Task: estimate the PBEsol result for TiMnSb (100) in Pnma (13.4 Å thick layer) (remark: doubtful).
Answer: net magnetic moment 0.5 μB per atom

Task: estimate the r2SCAN result for a (100) surface slab of RhCo<sub>2</sub>Pt (approximately 7 Å thick).
Answer: net magnetic moment 1.4 μB per atom

Task: estimate the r2SCAN result for NbV<sub>2</sub>Ga<sub>2</sub> (001) in C2/m (9.7 Å thick layer).
Answer: net magnetic moment 0.5 μB per atom

Task: estimate the PBEsol result for a (10-10) surface slab of LaNi<sub>2</sub>Ga (approximately 11 Å thick, indexed in the ordered unit cell, with Ce on the outermost La sites).
Answer: net magnetic moment 0.0 μB per atom

Task: estimate the r2SCAN result for VO<sub>2</sub> (100) in Cmcm (8.4 Å thick layer).
Answer: net magnetic moment 0.3 μB per atom

Task: estimate the SOGGA result for Mn<sub>3</sub>FeIr<sub>12</sub> in Im-3m.
Answer: net magnetic moment 0.5 μB per atom

Task: estimate the r2SCAN result for a (100) surface slab of Fe<sub>2</sub>Pd<sub>3</sub>Ni (~12 Å thick ({112} of the parent tetragonal lattice), outermost Fe replaced by Mn).
Answer: net magnetic moment 1.5 μB per atom

Q: What does PBEsol give for Rh8FeCo in Cmmm?
A: The net magnetic moment is 0.4 μB per atom.

Q: What does SOGGA give for Mg<sub>2</sub>Zr<sub>6</sub>Co<sub>5</sub>Ru<sub>3</sub> in Pm?
A: The net magnetic moment is 0.1 μB per atom.

Task: estimate the r2SCAN result for TaFeSi (100) in Pnma (12.2 Å thick layer) (remark: doubtful).
Answer: net magnetic moment 0.2 μB per atom

Q: What does AM05 give for MnRuRhGe in F-43m?
A: The net magnetic moment is 1.0 μB per atom.

Q: What does SOGGA11 give for CoPd<sub>6</sub>Sb in P4/mmm?
A: The net magnetic moment is 0.4 μB per atom.

Task: estimate the r2SCAN+rVV10 result for FePtCu<sub>2</sub> (100) in I-4m2 (7.4 Å thick layer).
Answer: net magnetic moment 0.9 μB per atom

Task: estimate the optPBE-vdW result for MnAlSi (110) in I4mm (6.4 Å thick layer).
Answer: net magnetic moment 0.4 μB per atom

Task: estimate the PBEsol result for the (100) surface of U2Pd2In in P4/mbm (7.5 Å film).
Answer: net magnetic moment 0.1 μB per atom

Q: What does r2SCAN give for GdRhSi in Pnma?
A: The net magnetic moment is 2.4 μB per atom.

Q: What does PBEsol give for LaMn<sub>3</sub>Ge<sub>2</sub> (10-10) in P6<sub>3</sub>/mmc (7.0 Å thick layer) (remark: doubtful)?
A: The net magnetic moment is 0.2 μB per atom.

Task: estimate the r2SCAN result for Co2Pd2Ni3 in Imm2.
Answer: net magnetic moment 1.0 μB per atom

Q: What does r2SCAN give for a (111) film of Ti3Ga (about 9 Å thick, with Al for the outermost Ga)?
A: The net magnetic moment is 0.4 μB per atom.

Task: estimate the PBEsol result for Mo<sub>2</sub>CoNi<sub>4</sub>Cu in P4/mmm.
Answer: net magnetic moment 0.4 μB per atom

Q: What does r2SCAN give for the Rb2NaRuF6 (110) surface in Fm-3m (thickness t = 6.0 Å)?
A: The net magnetic moment is 0.1 μB per atom.

Q: What does vdW-DF2 give for ScMnGe in P4/nmm?
A: The net magnetic moment is 0.7 μB per atom.

Task: estimate the mBEEF result for CoPd<sub>3</sub> (100) in I4/mmm (7.6 Å thick layer).
Answer: net magnetic moment 0.8 μB per atom

Q: What does r2SCAN give for MnCu<sub>4</sub>S<sub>5</sub> (100) in I-4 (16.2 Å thick layer)?
A: The net magnetic moment is 0.1 μB per atom.